DFT results

Compound & Symmetry & System & Method & Mean separation of the defect's magnesium atom from 4 neighbouring nitrogen atoms [Å] \\
\hline
beta-silicon nitride & P6$_3$/m, no. 176 & substitutional magnesium impurity at the silicon site, charge state 0, Cs symmetry & RPBE at r2SCAN's lattice & 1.941 \\